Calculated properties

TiNb$_4$Ir$_5$ (space group No. 123) by DFT-r2SCAN => nearest neighbours (Ti–Ir) 2.63 Å, nearest neighbours (Nb–Ir) 2.80 Å
RbKZn2P2 (space group P-3m1) by r2SCAN+rVV10 => nearest neighbours (Zn–P) 2.34 Å, nearest neighbours (K–Zn) 3.43 Å, nearest neighbours (Rb–P) 3.56 Å
Ba$_3$InBi$_3$ (space group No. 64) by r2SCAN+rVV10 => nearest neighbours (In–Bi) 2.93 Å, nearest neighbours (Ba–In) 3.47 Å, nearest neighbours (Ba–Bi) 3.57 Å
Li4Cr3V3W2O16 (space group P1) by r2SCAN+U => nearest neighbours (Li–O) 1.76 Å, nearest neighbours (W–O) 1.89 Å, nearest neighbours (Cr–O) 1.94 Å, nearest neighbours (V–O) 1.95 Å
HfMnRh$_2$ (space group No. 123) by DFT-r2SCAN => nearest neighbours (Mn–Rh) 2.73 Å, nearest neighbours (Hf–Rh) 2.75 Å
Pr$_2$Fe$_{17}$C$_3$ (space group No. 166) by DFT-r2SCAN => nearest neighbours (Fe–C) 1.91 Å, nearest neighbours (Fe–Fe) 2.38 Å, nearest neighbours (Pr–C) 2.56 Å
La$_5$Ir$_2$Pt$_2$ (space group No. 64) by DFT-r2SCAN => nearest neighbours (Ir–Ir) 2.90 Å, nearest neighbours (La–Ir) 3.01 Å, nearest neighbours (La–Pt) 3.06 Å
CaAu8Sn3 (space group R3m) by DFT-r2SCAN => nearest neighbours (Au–Au) 2.78 Å, nearest neighbours (Au–Sn) 3.13 Å, nearest neighbours (Ca–Au) 3.25 Å
Fe$_3$Ni$_3$Si$_2$ (space group No. 47) by DFT-r2SCAN => nearest neighbours (Ni–Si) 2.42 Å, nearest neighbours (Fe–Fe) 2.45 Å, nearest neighbours (Fe–Ni) 2.46 Å
Ca5AgAl2 (space group I4/mcm) by DFT-r2SCAN => nearest neighbours (Al–Al) 2.66 Å, nearest neighbours (Ca–Al) 3.19 Å, nearest neighbours (Ca–Ag) 3.41 Å
KTaSBr$_4$ (space group No. 5) by r2SCAN+rVV10 => nearest neighbours (Ta–S) 2.17 Å, nearest neighbours (Ta–Br) 2.53 Å, nearest neighbours (K–Br) 3.47 Å
NiCo(TeO$_3$)$_2$ (space group No. 5) by r2SCAN+U => nearest neighbours (Te–O) 1.88 Å, nearest neighbours (Co–O) 1.97 Å, nearest neighbours (Ni–O) 2.02 Å
CsBePuS$_3$ (space group No. 11) by r2SCAN+rVV10 => nearest neighbours (Be–S) 2.05 Å, nearest neighbours (Pu–S) 2.76 Å, nearest neighbours (Cs–S) 3.49 Å
InGaTeO$_6$ (space group No. 163) by DFT-r2SCAN => nearest neighbours (Te–O) 1.93 Å, nearest neighbours (Ga–O) 1.97 Å, nearest neighbours (In–O) 2.20 Å
TbCu₄In (space group F-43m) by DFT-r2SCAN => nearest neighbours (Cu–Cu) 2.53 Å, nearest neighbours (Cu–In) 2.98 Å, nearest neighbours (Tb–Cu) 2.98 Å
Sc$_2$FeGa$_8$ (space group No. 123) by DFT-r2SCAN => nearest neighbours (Fe–Ga) 2.44 Å, nearest neighbours (Ga–Ga) 2.65 Å, nearest neighbours (Sc–Ga) 2.88 Å
Ca3Ni6Pd2Pt (space group R-3m) by DFT-r2SCAN => nearest neighbours (Ni–Ni) 2.50 Å, nearest neighbours (Ni–Pd) 2.54 Å, nearest neighbours (Ni–Pt) 2.59 Å, nearest neighbours (Ca–Ni) 2.90 Å, nearest neighbours (Ca–Pd) 2.90 Å
Cs$_3$AcV$_2$O$_8$ (space group No. 164) by DFT-r2SCAN => nearest neighbours (V–O) 1.65 Å, nearest neighbours (Ac–O) 2.49 Å, nearest neighbours (Cs–O) 2.89 Å
Mg$_2$Ag$_6$In (space group No. 136) by DFT-r2SCAN => nearest neighbours (Mg–Ag) 2.86 Å, nearest neighbours (Ag–In) 2.88 Å
Ti$_2$AuAl$_3$ (space group No. 166) by DFT-r2SCAN => nearest neighbours (Au–Al) 2.55 Å, nearest neighbours (Ti–Al) 3.00 Å
Pd$_3$B (space group No. 62) by DFT-r2SCAN => nearest neighbours (Pd–B) 2.14 Å
Sc$_2$FeAl$_3$ (space group No. 166) by DFT-r2SCAN => nearest neighbours (Fe–Al) 2.60 Å, nearest neighbours (Sc–Al) 3.02 Å
Zr$_2$AlSi (space group No. 38) by DFT-r2SCAN => nearest neighbours (Al–Si) 2.50 Å, nearest neighbours (Zr–Al) 2.80 Å, nearest neighbours (Zr–Si) 2.80 Å
Ca$_7$Ni$_4$Sn$_{13}$ (space group No. 83) by DFT-r2SCAN => nearest neighbours (Ni–Sn) 2.52 Å, nearest neighbours (Sn–Sn) 2.87 Å, nearest neighbours (Ca–Sn) 3.18 Å
LaPuCd$_2$Sb$_2$O$_2$ (space group No. 99) by DFT-r2SCAN => nearest neighbours (Pu–O) 2.37 Å, nearest neighbours (La–O) 2.45 Å, nearest neighbours (Cd–Sb) 2.89 Å
MgAgAl3 (space group P21/m) by DFT-r2SCAN => nearest neighbours (Ag–Al) 2.62 Å, nearest neighbours (Al–Al) 2.65 Å, nearest neighbours (Mg–Ag) 2.85 Å
SrAgGa$_2$Al (space group No. 119) by DFT-r2SCAN => nearest neighbours (Ga–Ga) 2.54 Å, nearest neighbours (Ag–Ga) 2.65 Å, nearest neighbours (Ga–Al) 2.65 Å, nearest neighbours (Sr–Ga) 3.33 Å
Pb$_2$SiSe$_4$ (space group No. 14) by r2SCAN+rVV10 => nearest neighbours (Si–Se) 2.27 Å, nearest neighbours (Pb–Se) 2.89 Å
Sc2HfRh (space group Cmcm) by DFT-r2SCAN => nearest neighbours (Hf–Rh) 2.65 Å, nearest neighbours (Sc–Rh) 2.70 Å
La$_2$Ni$_4$InAl (space group No. 164) by DFT-r2SCAN => nearest neighbours (Ni–Al) 2.53 Å, nearest neighbours (Ni–In) 2.54 Å, nearest neighbours (La–Ni) 2.72 Å
Na2AgAcCl6 (space group R3) by r2SCAN+rVV10 => nearest neighbours (Ag–Cl) 2.69 Å, nearest neighbours (Na–Cl) 2.70 Å, nearest neighbours (Ac–Cl) 2.86 Å
copper silver selenide (AgCuSe) (space group No. 63) by DFT-r2SCAN => nearest neighbours (Cu–Se) 2.38 Å, nearest neighbours (Ag–Se) 2.56 Å